Calculations on carbon at a substitutional site paired with carbon in an interstitial position (C_Si–C_i) in Si (ground-state structure at each charge state q) with r²SCAN (remark: the spin is unsure) yield a relaxation volume (charge 0) of -6.8 Å³, a slope of the formation energy with tensile biaxial strain in the (001) plane (charge 0, minimum over orientations) of -35 meV/%, a slope of the formation energy with tensile biaxial strain in the (001) plane (charge 0, maximum over orientations) of 225 meV/%, a slope of the formation energy with tensile strain under uniaxial stress along [110] (charge 0, minimum over orientations) of -16 meV/% and a slope of the formation energy with tensile strain under uniaxial stress along [110] (charge 0, maximum over orientations) of 106 meV/%.

Calculations on a fluorine-on-oxygen substitution paired with a fluorine-on-oxygen substitution (F_O–F_O) in α-quartz SiO2 (P3221) (ground-state structure at each charge state q) with DD-r2SCAN (remark: not checked against measurements) yield a relaxation volume (charge 0) of 9.2 Å³, a slope of the formation energy with tensile biaxial strain in the (001) plane (charge 0) of -26 meV/%, a slope of the formation energy with tensile strain under uniaxial stress along [100] (charge 0, minimum over orientations) of -56 meV/% and a slope of the formation energy with tensile strain under uniaxial stress along [100] (charge 0, maximum over orientations) of 15 meV/%.

With r²SCAN, we obtain for a lanthanum-on-zirconium substitution (La_Zr) in ordered Hf0.5Zr0.5O2 (Pc) (ordered alloy, ground-state structure in each charge state) (remark: not checked against measurements) a relaxation volume (charge -1, Fermi level at the valence band top) of 13.8 Å³, a relaxation volume (charge -1, Fermi level at the conduction band bottom) of 11.7 Å³, a slope of the formation energy with tensile biaxial strain in the (001) plane (charge -1, Fermi level at the valence band top) of -246 meV/% and a slope of the formation energy with tensile strain under uniaxial stress along [100] (charge -1, Fermi level at the valence band top) of -45 meV/%.

Calculations on P on Ni's site in B2 NiAl (Pm-3m) with RPBE (remark: not checked against measurements) yield a relaxation volume of 5.2 Å³, a slope of the formation energy with tensile biaxial strain in the (001) plane of -33 meV/% and a slope of the formation energy with tensile strain under uniaxial stress along [100] of -10 meV/%.